Simulation summary

r2SCAN molecular dynamics predicts that a recoiling Se atom in WSe2 (2H polytype, bonded to 3 W, 150-atom cell at 0 K, at r2SCAN+rVV10's lattice, kicked along [-1 0.04 0.96 0.42], 4° from pointing at a bonded neighbour, on a line that passes 0.2 Å from the W atom 2.5 Å ahead, one trajectory after a recoil of 35.7 eV) has a potential energy relative to the perfect crystal at 60.85 fs of 12.16 eV, a potential energy relative to the perfect crystal at 94.2 fs of 22.04 eV, a potential energy relative to the perfect crystal at 138.57 fs of 26.77 eV, a potential energy relative to the perfect crystal at 208.58 fs of 25.55 eV, a potential energy relative to the perfect crystal at 309.62 fs of 22.41 eV and a potential energy relative to the perfect crystal at 465.83 fs of 21.49 eV.

r2SCAN meta-GGA gives a struck O lattice atom in InGaZnO4 (indium gallium zinc oxide) (layered, Ga/Zn-ordered, axes b < a < c, PKA bonded to 1 Ga and 3 In, 182-atom supercell, 0 K, recoil ~3° off [-100], 28° from the closest bond direction, impact parameter 1.1 Å to the In atom 2.0 Å ahead, single trajectory, recoil energy 22.6 eV) (remark: not checked against measurements; may be off, as a trajectory didn't conserve energy well; may depend on the k-points and the cell's size) a max. PE over trajectory frames (perfect lattice taken as zero) of 16.02 eV.

RPBE on r2SCAN geometries predicts that a struck Te lattice atom in Sb2Te3 (tetradymite structure, primary knock-on with 6 Sb bonds, 140 atoms at 0 K, r2SCAN+rVV10 cell, initial momentum along [-0.35 1 -0.65 0.03], 36° from the nearest bonded neighbour, 0.9 Å impact parameter on the Te atom 4.2 Å ahead, recoil energy 10.9 eV, single run) (remark: not checked against measurements) has a max. PE over trajectory frames (perfect lattice taken as zero) of 7.35 eV.